| crystal | case | method | remark | mean net atomic charge (Bader) of added H with 1 O neighbours [e] | average H-O distance for added H with 1 bonded O neighbors [Å] |
|---|---|---|---|---|---|
| TiO₂-terminated (001) surface of tetragonal SrTiO₃, bare before adsorbing 5.0 HBr per nm² | simulation cell with a 1.21 nm² cross-section parallel to the surface | r²SCAN+rVV10 | a rebuilt layer, which a real surface needn't reach | 0.61 | 0.979 |